Relaxed structures from a DFT study of TiCpCl3 adsorbed on Si-terminated C54-TiSi2(111) precovered with 3.3 (Cp) per nm²

They can include metastable forms and reference structures, such as a clean host or a free molecule. Learned potentials proposed many of the starting structures, and made any amorphous part.

A slab (C35Cl3H35Si64Ti33), relaxed in rev-vdW-DF2 with the first 40 atoms held:
170
Lattice="13.9682 0 0 -5.9337 13.0041 0 0 0 30" pbc="T T F"
Si 10.981 0.555 6
Si 1.509 2.181 6
Si 6.006 3.806 6
Si 10.502 5.432 6
Si 1.03 7.057 6
Si 5.526 8.683 6
Si -3.946 10.308 6
Si 0.551 11.934 6
Si 8.08 1.548 6.934
Si -1.392 3.174 6.934
Si 3.104 4.799 6.934
Si 7.601 6.425 6.934
Si -1.871 8.05 6.934
Si 2.625 9.676 6.934
Si 7.122 11.301 6.934
Si -2.35 12.927 6.934
Ti 13.449 0.798 7.256
Ti 3.977 2.423 7.256
Ti 8.473 4.049 7.256
Ti -0.999 5.674 7.256
Ti 3.498 7.3 7.256
Ti 7.994 8.925 7.256
Ti -1.478 10.551 7.256
Ti 3.019 12.176 7.256
Ti 6.051 0.165 8.19
Ti 10.548 1.791 8.19
Ti 1.076 3.416 8.19
Ti 5.572 5.042 8.19
Ti 10.068 6.667 8.19
Ti 0.597 8.293 8.19
Ti 5.093 9.918 8.19
Ti -4.379 11.544 8.19
Si 1.948 1.04 8.512
Si 6.445 2.666 8.512
Si 10.941 4.291 8.512
Si 1.469 5.917 8.512
Si 5.965 7.542 8.512
Si -3.506 9.168 8.512
Si 0.99 10.793 8.512
Si 5.486 12.419 8.512
Si 3.519 3.706 9.446
Si -1.927 11.827 9.447
Si 8.485 0.459 9.45
Si 12.962 2.101 9.451
Si 8.008 5.34 9.453
Si -1.452 6.96 9.457
Si 3.058 8.571 9.451
Si 7.536 10.217 9.466
Si 4.339 1.275 9.716
Si 8.837 2.933 9.739
Si 3.87 6.163 9.712
Si 8.366 7.793 9.73
Si -1.11 9.428 9.729
Si 3.379 11.032 9.715
Si -0.625 4.557 9.766
Si 7.87 12.689 9.762
Si 1.451 2.305 10.546
Si 5.93 3.94 10.543
Si 0.974 7.162 10.535
Si 10.913 0.669 10.551
Si 10.462 5.544 10.582
Si 5.456 8.797 10.579
Si -3.998 10.407 10.551
Si 0.465 12.046 10.584
Ti 6.807 1.537 11.128
Ti 1.859 4.779 11.141
Ti -3.123 8.016 11.128
Ti 1.379 9.66 11.147
Ti -3.605 12.9 11.136
Ti 11.325 3.149 11.215
Ti 6.35 6.41 11.172
Ti 5.851 11.283 11.173
Ti 3.914 2.485 11.894
Ti 3.48 7.374 11.875
Ti 7.887 8.975 11.911
Ti -1.566 10.651 11.917
Ti 2.885 12.215 11.876
Ti 13.383 0.867 12.04
Ti 8.385 4.084 12.01
Ti -1.073 5.776 12.005
Si 4.838 0.103 12.238
Si 9.268 1.705 12.18
Si -0.168 3.416 12.238
Si 4.324 5.01 12.226
Si 8.846 6.616 12.227
Si -0.698 8.326 12.182
Si 3.857 9.858 12.242
Si 8.263 11.496 12.203
Si 1.642 1.91 12.911
Si 1.202 7.026 12.877
Si -3.866 10.081 12.913
Si 11.007 0.236 12.985
Si 6.059 3.455 12.963
Si 10.609 5.09 13.05
Si 5.643 8.377 13.118
Si 0.677 11.583 13.118
H 4.009 2.415 13.947
C 2.953 2.267 14.354
H -1.742 7.146 14.351
H 13.128 1.786 14.675
H 9.664 2.897 14.723
C 7.712 3.935 14.72
H 7.959 4.994 14.662
C -1.773 6.101 14.654
C 12.806 0.753 14.782
C 8.588 2.847 14.837
H 3.154 0.069 14.912
H 2.479 4.425 14.868
H 0.361 5.549 14.909
H -5.207 12.609 14.912
C 11.412 0.345 15.003
C 6.352 3.426 14.98
C -0.691 5.302 15.033
C 7.676 12.628 14.962
C 10.953 5.404 15.057
C 5.499 8.259 15.104
C 0.54 11.213 15.088
C 2.88 1.073 15.234
C 7.843 1.691 15.217
C 2.515 3.39 15.208
C 6.509 2.035 15.335
H 3.312 7.653 15.26
H 5.389 9.339 15.293
C -0.804 10.659 15.337
H -1.732 11.221 15.264
C 6.843 11.528 15.335
H 8.265 0.695 15.351
H 10.662 1.041 15.389
H 5.555 4.059 15.379
H 10.082 5.975 15.397
C 1.462 10.109 15.413
H 2.548 10.172 15.351
C 5.532 11.962 15.405
C 4.345 7.438 15.53
H 7.207 10.518 15.501
H 0.76 12.201 15.517
H 5.683 1.374 15.6
H 7.698 7.963 15.634
C -1.19 4.159 15.729
C 6.671 7.61 15.731
C 0.723 9.003 15.746
C -0.678 9.342 15.7
H 4.655 11.365 15.656
C 11.404 4.231 15.783
H -1.499 8.671 15.946
H 1.117 8.025 16.02
H -0.568 3.377 16.161
H 10.752 3.54 16.311
C 4.804 6.396 16.287
Cl -4.173 9.899 16.263
C 2.186 2.895 16.441
C 6.245 6.505 16.414
C 2.406 1.466 16.456
H 4.193 5.608 16.729
H 6.881 5.811 16.963
H 2.214 0.807 17.303
H 1.808 3.477 17.282
H 6.696 9.355 17.747
H 8.003 11.706 17.992
Cl 9.664 6.941 18.135
Ti 9.66 9.168 18.392
C 7.345 9.648 18.57
C 8.042 10.881 18.7
Cl -2.282 9.615 19.204
C 7.698 8.827 19.671
H 7.356 7.81 19.837
C 8.832 10.815 19.873
H -4.45 11.578 20.228
C 8.625 9.541 20.472
H 9.127 9.167 21.361

A slab (C35Cl3H35Si64Ti33), relaxed in rev-vdW-DF2 with the first 40 atoms held:
170
Lattice="13.9682 0 0 -5.9337 13.0041 0 0 0 30" pbc="T T F"
Si 10.981 0.555 6
Si 1.509 2.181 6
Si 6.006 3.806 6
Si 10.502 5.432 6
Si 1.03 7.057 6
Si 5.526 8.683 6
Si -3.946 10.308 6
Si 0.551 11.934 6
Si 8.08 1.548 6.934
Si -1.392 3.174 6.934
Si 3.104 4.799 6.934
Si 7.601 6.425 6.934
Si -1.871 8.05 6.934
Si 2.625 9.676 6.934
Si 7.122 11.301 6.934
Si -2.35 12.927 6.934
Ti 13.449 0.798 7.256
Ti 3.977 2.423 7.256
Ti 8.473 4.049 7.256
Ti -0.999 5.674 7.256
Ti 3.498 7.3 7.256
Ti 7.994 8.925 7.256
Ti -1.478 10.551 7.256
Ti 3.019 12.176 7.256
Ti 6.051 0.165 8.19
Ti 10.548 1.791 8.19
Ti 1.076 3.416 8.19
Ti 5.572 5.042 8.19
Ti 10.068 6.667 8.19
Ti 0.597 8.293 8.19
Ti 5.093 9.918 8.19
Ti -4.379 11.544 8.19
Si 1.948 1.04 8.512
Si 6.445 2.666 8.512
Si 10.941 4.291 8.512
Si 1.469 5.917 8.512
Si 5.965 7.542 8.512
Si -3.506 9.168 8.512
Si 0.99 10.793 8.512
Si 5.486 12.419 8.512
Si 3.519 3.706 9.446
Si -1.927 11.828 9.447
Si 8.485 0.461 9.45
Si 12.963 2.102 9.451
Si 8.009 5.34 9.453
Si -1.451 6.961 9.457
Si 3.059 8.571 9.452
Si 7.536 10.218 9.466
Si 4.339 1.276 9.716
Si 8.837 2.934 9.74
Si 3.87 6.164 9.712
Si 8.366 7.794 9.73
Si -1.11 9.429 9.729
Si 3.379 11.032 9.714
Si -0.625 4.557 9.766
Si 7.87 12.689 9.763
Si 1.451 2.306 10.546
Si 5.931 3.94 10.542
Si 0.973 7.163 10.534
Si 10.914 0.67 10.55
Si 10.463 5.545 10.582
Si 5.458 8.797 10.58
Si -3.998 10.408 10.551
Si 0.466 12.048 10.581
Ti 6.808 1.538 11.131
Ti 1.859 4.78 11.141
Ti -3.122 8.018 11.128
Ti 1.38 9.662 11.148
Ti -3.604 12.901 11.137
Ti 11.326 3.15 11.214
Ti 6.352 6.411 11.174
Ti 5.853 11.283 11.176
Ti 3.915 2.487 11.894
Ti 3.482 7.376 11.874
Ti 7.89 8.977 11.911
Ti -1.562 10.653 11.919
Ti 2.891 12.219 11.873
Ti 13.385 0.869 12.041
Ti 8.386 4.086 12.01
Ti -1.071 5.778 12.005
Si 4.837 0.106 12.238
Si 9.269 1.708 12.181
Si -0.167 3.419 12.238
Si 4.324 5.012 12.223
Si 8.85 6.617 12.228
Si -0.697 8.327 12.184
Si 3.856 9.86 12.241
Si 8.266 11.498 12.207
Si 1.643 1.918 12.912
Si 1.206 7.03 12.875
Si -3.862 10.084 12.913
Si 11.008 0.242 12.984
Si 6.059 3.462 12.963
Si 10.611 5.086 13.05
Si 5.645 8.386 13.12
Si 0.683 11.594 13.11
H 4.013 2.41 13.945
C 2.956 2.276 14.354
H -1.779 7.157 14.361
H 13.123 1.801 14.663
H 9.66 2.928 14.721
C 7.703 3.958 14.716
H 7.945 5.018 14.653
C -1.788 6.111 14.658
C 12.8 0.769 14.779
C 8.585 2.875 14.837
H 3.138 0.079 14.924
H 2.499 4.441 14.859
H 0.357 5.602 14.908
H -5.212 12.626 14.914
C 11.407 0.363 15.004
C 6.346 3.445 14.982
C -0.689 5.331 15.028
C 7.671 12.646 14.966
C 10.953 5.386 15.059
C 5.521 8.284 15.11
C 0.578 11.234 15.084
C 2.874 1.087 15.24
C 7.845 1.717 15.223
C 2.53 3.408 15.203
C 6.509 2.056 15.343
H 3.373 7.561 15.29
H 5.354 9.359 15.287
H 2.591 10.2 15.336
C -0.762 10.672 15.328
H -1.693 11.23 15.261
C 6.838 11.549 15.35
H 8.271 0.725 15.361
H 10.656 1.061 15.382
H 5.547 4.078 15.376
H 10.072 5.937 15.406
C 1.506 10.133 15.398
C 5.527 11.983 15.418
H 7.2 10.539 15.528
H 0.795 12.224 15.509
H 5.687 1.393 15.612
C 4.418 7.406 15.555
H 7.738 8.117 15.63
C -1.163 4.171 15.714
C 6.733 7.711 15.737
C 0.772 9.018 15.719
C -0.63 9.351 15.675
H 4.652 11.389 15.678
C 11.429 4.215 15.771
H -1.447 8.672 15.913
H 1.173 8.04 15.984
H -0.524 3.398 16.137
Cl -4.103 10.003 16.227
H 10.794 3.503 16.293
C 4.939 6.402 16.322
C 2.199 2.921 16.44
C 6.373 6.591 16.435
C 2.405 1.49 16.461
H 4.375 5.59 16.783
H 7.051 5.94 16.988
H 2.207 0.838 17.311
H 1.829 3.512 17.278
H 7.949 11.645 17.863
Cl 9.798 7.072 18.134
H 6.84 9.196 18.072
Ti -4.121 9.301 18.372
C 8.14 10.928 18.658
C 7.543 9.644 18.772
Cl -2.048 9.734 19.065
C -4.904 11.078 19.72
C 8.089 9.01 19.919
H -4.245 11.928 19.883
H 7.859 8.004 20.257
C 9.033 9.891 20.502
H -4.307 9.68 21.363

A slab (C35Cl3H35Si64Ti33), relaxed in rev-vdW-DF2 with the first 40 atoms held:
170
Lattice="13.9682 0 0 -5.9337 13.0041 0 0 0 30" pbc="T T F"
Si 10.981 0.555 6
Si 1.509 2.181 6
Si 6.006 3.806 6
Si 10.502 5.432 6
Si 1.03 7.057 6
Si 5.526 8.683 6
Si -3.946 10.308 6
Si 0.551 11.934 6
Si 8.08 1.548 6.934
Si -1.392 3.174 6.934
Si 3.104 4.799 6.934
Si 7.601 6.425 6.934
Si -1.871 8.05 6.934
Si 2.625 9.676 6.934
Si 7.122 11.301 6.934
Si -2.35 12.927 6.934
Ti 13.449 0.798 7.256
Ti 3.977 2.423 7.256
Ti 8.473 4.049 7.256
Ti -0.999 5.674 7.256
Ti 3.498 7.3 7.256
Ti 7.994 8.925 7.256
Ti -1.478 10.551 7.256
Ti 3.019 12.176 7.256
Ti 6.051 0.165 8.19
Ti 10.548 1.791 8.19
Ti 1.076 3.416 8.19
Ti 5.572 5.042 8.19
Ti 10.068 6.667 8.19
Ti 0.597 8.293 8.19
Ti 5.093 9.918 8.19
Ti -4.379 11.544 8.19
Si 1.948 1.04 8.512
Si 6.445 2.666 8.512
Si 10.941 4.291 8.512
Si 1.469 5.917 8.512
Si 5.965 7.542 8.512
Si -3.506 9.168 8.512
Si 0.99 10.793 8.512
Si 5.486 12.419 8.512
Si 12.965 2.101 9.443
Si 3.52 3.711 9.445
Si -1.925 11.844 9.445
Si 8.488 0.453 9.451
Si 8.008 5.334 9.453
Si -1.452 6.969 9.455
Si 3.052 8.575 9.454
Si 7.537 10.211 9.461
Si 4.341 1.284 9.714
Si 8.838 2.927 9.737
Si 3.869 6.165 9.712
Si 8.361 7.789 9.724
Si -1.11 9.446 9.741
Si 3.383 11.033 9.714
Si -0.626 4.559 9.76
Si 7.869 12.69 9.764
Si 1.452 2.308 10.541
Si 5.928 3.939 10.54
Si 0.975 7.165 10.534
Si -3.981 10.422 10.526
Si 10.934 0.664 10.572
Si 10.464 5.548 10.579
Si 5.453 8.782 10.582
Si 0.477 12.045 10.577
Ti 6.815 1.537 11.129
Ti 1.858 4.78 11.143
Ti -3.135 8.021 11.113
Ti -3.613 12.906 11.144
Ti 11.324 3.151 11.184
Ti 6.361 6.406 11.179
Ti 1.379 9.661 11.171
Ti 5.85 11.267 11.158
Ti 3.92 2.505 11.891
Ti 3.468 7.384 11.868
Ti 7.863 8.957 11.905
Ti 2.885 12.207 11.877
Ti 8.405 4.065 12.01
Ti -1.07 5.771 11.999
Ti -1.565 10.653 12.002
Ti 13.374 0.865 12.055
Si 4.82 0.135 12.193
Si 9.311 1.682 12.18
Si -0.177 3.415 12.223
Si 4.325 5.029 12.226
Si 8.871 6.6 12.232
Si -0.709 8.308 12.154
Si 3.859 9.86 12.231
Si 8.237 11.496 12.195
Si 1.645 1.944 12.907
Si 1.199 7.013 12.879
Si -3.927 10.059 12.859
Si 11.005 0.118 13.007
Si 6.071 3.483 12.962
Si 10.63 5.028 13.036
Si 5.624 8.383 13.149
Si 0.678 11.655 13.097
H 4.011 2.467 13.936
C 2.949 2.368 14.35
H -1.698 7.017 14.321
H 12.951 1.843 14.578
H 8.136 4.921 14.643
H -2.09 11.472 14.585
C 12.769 0.777 14.701
H 9.688 2.726 14.743
C 7.808 3.886 14.721
H 2.514 4.565 14.705
C -1.723 5.985 14.663
C -1.234 10.846 14.832
H -5.107 12.903 14.837
C 8.61 2.748 14.857
H 0.417 5.462 14.927
C 7.786 12.776 14.908
C 11.444 0.199 14.998
C 6.418 3.474 14.979
H -2.166 8.866 15.02
H 3.161 0.226 15.095
C 2.542 3.56 15.123
C -0.633 5.208 15.06
C 11.011 5.27 15.051
C 5.546 8.287 15.149
C -1.274 9.485 15.102
C 0.131 11.324 15.077
C 7.79 1.647 15.247
C 2.888 1.252 15.328
H 3.662 9.541 15.311
H 8.145 0.626 15.393
H 10.64 0.806 15.426
C 6.482 2.082 15.356
H 5.667 4.161 15.376
H 10.125 5.821 15.382
C 7.121 11.599 15.374
H 6.687 6.362 15.506
C 4.149 8.591 15.513
H 6.327 8.992 15.459
C 5.768 11.857 15.462
H 0.304 12.323 15.492
H 5.611 1.487 15.633
C 5.737 6.885 15.565
C 0.014 9.074 15.578
C 0.846 10.175 15.6
H 7.621 10.662 15.612
Cl 9.174 8.258 15.693
C -1.121 4.061 15.757
C 11.468 4.105 15.782
H 5.001 11.16 15.793
H 0.285 8.058 15.86
H 1.88 10.191 15.934
C 3.565 7.46 16.014
C 4.555 6.407 16.062
H -0.492 3.291 16.2
H 10.818 3.404 16.299
H 2.525 7.358 16.324
C 2.241 3.171 16.4
C 2.448 1.746 16.525
H 4.371 5.407 16.454
H -2.011 7.165 17.111
H 1.895 3.825 17.201
H 2.27 1.162 17.428
H -2.69 9.737 17.547
Cl 8.34 5.552 17.803
Ti 9.05 7.679 17.887
C -2.549 7.546 17.977
C -2.913 8.902 18.208
Cl 7.278 8.844 18.578
C -3.06 6.768 19.043
H 10.987 5.689 19.135
C -3.652 8.956 19.414
H -4.108 9.842 19.846
C 10.212 7.634 19.926
H 9.661 7.335 20.814

A slab (C35Cl3H35Si64Ti33), relaxed in rev-vdW-DF2 with the first 40 atoms held:
170
Lattice="13.9682 0 0 -5.9337 13.0041 0 0 0 30" pbc="T T F"
Si 10.981 0.555 6
Si 1.509 2.181 6
Si 6.006 3.806 6
Si 10.502 5.432 6
Si 1.03 7.057 6
Si 5.526 8.683 6
Si -3.946 10.308 6
Si 0.551 11.934 6
Si 8.08 1.548 6.934
Si -1.392 3.174 6.934
Si 3.104 4.799 6.934
Si 7.601 6.425 6.934
Si -1.871 8.05 6.934
Si 2.625 9.676 6.934
Si 7.122 11.301 6.934
Si -2.35 12.927 6.934
Ti 13.449 0.798 7.256
Ti 3.977 2.423 7.256
Ti 8.473 4.049 7.256
Ti -0.999 5.674 7.256
Ti 3.498 7.3 7.256
Ti 7.994 8.925 7.256
Ti -1.478 10.551 7.256
Ti 3.019 12.176 7.256
Ti 6.051 0.165 8.19
Ti 10.548 1.791 8.19
Ti 1.076 3.416 8.19
Ti 5.572 5.042 8.19
Ti 10.068 6.667 8.19
Ti 0.597 8.293 8.19
Ti 5.093 9.918 8.19
Ti -4.379 11.544 8.19
Si 1.948 1.04 8.512
Si 6.445 2.666 8.512
Si 10.941 4.291 8.512
Si 1.469 5.917 8.512
Si 5.965 7.542 8.512
Si -3.506 9.168 8.512
Si 0.99 10.793 8.512
Si 5.486 12.419 8.512
Si 12.964 2.102 9.443
Si 3.52 3.711 9.445
Si -1.925 11.845 9.445
Si 8.488 0.454 9.451
Si 8.009 5.334 9.453
Si -1.452 6.969 9.455
Si 3.052 8.576 9.453
Si 7.537 10.212 9.461
Si 4.341 1.285 9.715
Si 8.838 2.928 9.738
Si 3.869 6.166 9.712
Si 8.361 7.79 9.724
Si -1.111 9.447 9.741
Si 3.383 11.034 9.714
Si -0.626 4.56 9.761
Si 7.869 12.691 9.765
Si 1.452 2.308 10.54
Si 5.928 3.94 10.54
Si 0.976 7.165 10.533
Si -3.981 10.423 10.525
Si 10.934 0.665 10.572
Si 10.464 5.548 10.58
Si 5.453 8.782 10.581
Si 0.478 12.046 10.577
Ti 6.815 1.537 11.13
Ti 1.858 4.781 11.143
Ti -3.135 8.022 11.114
Ti -3.613 12.907 11.144
Ti 11.324 3.152 11.185
Ti 6.361 6.407 11.179
Ti 1.379 9.662 11.171
Ti 5.85 11.268 11.158
Ti 3.921 2.507 11.891
Ti 3.467 7.385 11.867
Ti 7.863 8.958 11.905
Ti 2.886 12.208 11.877
Ti 8.405 4.067 12.01
Ti -1.07 5.772 11.999
Ti -1.564 10.654 12.002
Ti 13.374 0.867 12.056
Si 4.82 0.136 12.192
Si 9.311 1.683 12.181
Si -0.177 3.416 12.225
Si 4.324 5.031 12.226
Si 8.87 6.601 12.232
Si -0.708 8.309 12.153
Si 3.859 9.861 12.23
Si 8.236 11.498 12.197
Si 1.646 1.946 12.907
Si 1.199 7.012 12.879
Si -3.926 10.063 12.857
Si 11.005 0.119 13.007
Si 6.071 3.486 12.963
Si 10.63 5.034 13.039
Si 5.624 8.384 13.147
Si 0.678 11.658 13.095
H 4.011 2.467 13.937
H -1.692 7.022 14.323
C 2.949 2.37 14.351
H 12.941 1.851 14.578
H 8.138 4.924 14.648
H -2.091 11.472 14.579
C 12.762 0.784 14.701
H 9.687 2.728 14.747
C 7.809 3.89 14.726
H 2.516 4.568 14.701
C -1.721 5.991 14.667
C -1.234 10.848 14.825
H -5.11 12.917 14.836
C 8.61 2.75 14.86
H 0.417 5.461 14.931
C 7.782 12.786 14.906
C 11.439 0.202 14.999
C 6.418 3.479 14.98
H -2.16 8.864 15.006
H 3.159 0.229 15.099
C 2.542 3.563 15.121
C -0.634 5.211 15.064
C 11.01 5.28 15.055
C 5.545 8.291 15.146
C -1.271 9.486 15.092
C 0.129 11.329 15.076
C 7.788 1.65 15.248
C 2.886 1.256 15.33
H 3.658 9.542 15.305
H 8.141 0.629 15.393
H 10.633 0.806 15.425
C 6.48 2.086 15.355
H 5.667 4.166 15.376
H 10.127 5.836 15.385
C 7.122 11.607 15.373
H 6.691 6.37 15.508
C 4.148 8.593 15.51
H 6.325 8.999 15.454
C 5.768 11.86 15.462
H 0.299 12.329 15.49
H 5.608 1.492 15.63
C 5.74 6.891 15.565
C 0.016 9.078 15.572
C 0.845 10.181 15.6
H 7.625 10.671 15.61
Cl 9.17 8.285 15.674
C -1.126 4.065 15.761
C 11.464 4.114 15.785
H 5.004 11.161 15.795
H 0.289 8.062 15.853
H 1.878 10.201 15.937
C 3.566 7.463 16.013
C 4.559 6.412 16.064
H -0.5 3.293 16.204
H 10.811 3.415 16.302
H 2.527 7.359 16.324
C 2.24 3.177 16.398
C 2.446 1.751 16.526
H 4.378 5.413 16.46
H 1.894 3.833 17.198
H -2.026 7.157 17.232
H 2.266 1.17 17.43
H -2.681 9.764 17.431
Cl 8.376 5.609 17.823
Ti 9.025 7.756 17.88
C -2.582 7.617 18.049
C -2.935 8.991 18.153
Cl 7.214 8.89 18.522
C -3.131 6.939 19.165
C -3.709 9.157 19.325
H 10.902 5.873 19.356
H -4.17 10.081 19.662
C 10.127 7.886 19.949
H 9.548 7.672 20.843

A slab (C35Cl3H35Si64Ti33), relaxed in rev-vdW-DF2 with the first 40 atoms held:
170
Lattice="13.9682 0 0 -5.9337 13.0041 0 0 0 30" pbc="T T F"
Si 10.981 0.555 6
Si 1.509 2.181 6
Si 6.006 3.806 6
Si 10.502 5.432 6
Si 1.03 7.057 6
Si 5.526 8.683 6
Si -3.946 10.308 6
Si 0.551 11.934 6
Si 8.08 1.548 6.934
Si -1.392 3.174 6.934
Si 3.104 4.799 6.934
Si 7.601 6.425 6.934
Si -1.871 8.05 6.934
Si 2.625 9.676 6.934
Si 7.122 11.301 6.934
Si -2.35 12.927 6.934
Ti 13.449 0.798 7.256
Ti 3.977 2.423 7.256
Ti 8.473 4.049 7.256
Ti -0.999 5.674 7.256
Ti 3.498 7.3 7.256
Ti 7.994 8.925 7.256
Ti -1.478 10.551 7.256
Ti 3.019 12.176 7.256
Ti 6.051 0.165 8.19
Ti 10.548 1.791 8.19
Ti 1.076 3.416 8.19
Ti 5.572 5.042 8.19
Ti 10.068 6.667 8.19
Ti 0.597 8.293 8.19
Ti 5.093 9.918 8.19
Ti -4.379 11.544 8.19
Si 1.948 1.04 8.512
Si 6.445 2.666 8.512
Si 10.941 4.291 8.512
Si 1.469 5.917 8.512
Si 5.965 7.542 8.512
Si -3.506 9.168 8.512
Si 0.99 10.793 8.512
Si 5.486 12.419 8.512
Si 8.485 0.456 9.449
Si 12.962 2.102 9.449
Si 3.52 3.705 9.446
Si -1.927 11.827 9.449
Si 8.009 5.338 9.452
Si -1.452 6.961 9.456
Si 3.058 8.57 9.452
Si 7.538 10.216 9.466
Si 4.339 1.274 9.716
Si 8.836 2.931 9.738
Si 3.869 6.163 9.712
Si 8.367 7.792 9.729
Si -1.11 9.428 9.729
Si 3.38 11.032 9.716
Si -0.626 4.557 9.765
Si 7.87 12.688 9.765
Si 1.451 2.305 10.544
Si 5.932 3.94 10.543
Si 0.973 7.164 10.531
Si 10.92 0.667 10.559
Si 10.463 5.544 10.581
Si 5.456 8.794 10.581
Si -3.997 10.406 10.557
Si 0.465 12.044 10.584
Ti 6.808 1.536 11.123
Ti 1.86 4.779 11.138
Ti -3.124 8.015 11.126
Ti 1.379 9.659 11.148
Ti -3.606 12.902 11.141
Ti 11.324 3.149 11.208
Ti 6.354 6.411 11.169
Ti 5.852 11.277 11.171
Ti 3.914 2.487 11.89
Ti 3.481 7.373 11.877
Ti 7.892 8.974 11.91
Ti -1.565 10.652 11.917
Ti 2.881 12.21 11.878
Ti 13.377 0.867 12.046
Ti 8.389 4.075 12.012
Ti -1.072 5.778 12.004
Si 4.836 0.107 12.237
Si 9.279 1.694 12.177
Si -0.173 3.42 12.233
Si 4.334 5.009 12.223
Si 8.85 6.611 12.23
Si -0.701 8.326 12.181
Si 3.859 9.855 12.246
Si 8.258 11.498 12.202
Si 1.637 1.931 12.909
Si 1.204 7.01 12.869
Si -3.866 10.084 12.919
Si 11.004 0.197 12.994
Si 6.063 3.441 12.961
Si 10.615 5.084 13.048
Si 5.651 8.379 13.118
Si 0.671 11.586 13.121
H 4.012 2.425 13.936
C 2.949 2.314 14.341
H -1.734 7.124 14.364
H 13.117 1.773 14.626
H 9.676 2.893 14.712
C 7.712 3.912 14.713
H 7.948 4.974 14.657
C -1.762 6.082 14.672
C 12.811 0.737 14.757
C 8.601 2.833 14.825
H 2.554 4.493 14.848
H 3.073 0.118 14.907
H 0.376 5.533 14.915
H -5.184 12.635 14.924
C 11.423 0.314 14.998
C 6.358 3.389 14.976
C -0.676 5.284 15.04
C 7.699 12.635 14.986
C 10.968 5.373 15.07
C 5.554 8.25 15.096
C 0.549 11.19 15.122
C 2.844 1.131 15.233
C 7.867 1.668 15.203
C 2.554 3.458 15.19
H 2.362 9.825 15.245
H 8.302 0.677 15.33
C 6.53 1.998 15.323
H 3.437 7.431 15.287
H 5.337 9.308 15.312
C 1.281 9.932 15.315
H -1.682 11.558 15.344
H 10.673 1.011 15.383
H 5.559 4.014 15.383
H 10.084 5.928 15.404
C -0.861 10.847 15.355
C 6.889 11.541 15.416
C 4.494 7.313 15.526
C 0.373 8.926 15.545
C 5.57 11.95 15.462
H 5.711 1.326 15.583
H 7.774 8.181 15.627
C -0.954 9.491 15.564
H 0.952 12.115 15.555
C -1.165 4.131 15.726
C 6.79 7.722 15.722
H 0.61 7.877 15.709
H -1.88 8.937 15.721
H 7.264 10.548 15.657
C 11.427 4.194 15.782
H 4.708 11.353 15.761
H -0.537 3.35 16.149
H 10.781 3.489 16.3
C 5.057 6.327 16.286
C 2.225 2.984 16.431
C 6.479 6.581 16.406
C 2.394 1.548 16.455
H 4.521 5.506 16.762
H 7.178 5.957 16.964
H 2.179 0.906 17.309
H 1.885 3.589 17.272
Cl 1.778 6.515 17.946
H 0.606 10.473 17.932
Cl 3.696 9.508 18.113
H -0.682 8.166 18.384
C 0.58 9.938 18.878
C -0.095 8.716 19.114
Ti 2.229 8.278 19.263
C 1.276 10.289 20.067
H 1.927 11.15 20.19
C 0.189 8.305 20.443
H -0.136 7.378 20.909
Cl 3.468 7.367 20.878
C 1.028 9.285 21.035
H 1.45 9.245 22.034
